First-principles data

threefold-coordinated Ga atom with one dangling bond and three N neighbours, near the interface between SiO2 and GaN(1-100), 0.7 Å into the GaN from interface 2, total charge 0, reaction: Ga• + H2 → Ga-H + H / r2SCAN+rVV10 (remark: one path at one site in one model; a doubtful saddle; no saddle lies above both ends; not checked against measurements) / relative energy of the transition state (zero: separated neutral dangling bond and H2 gas molecule): 1.18 eV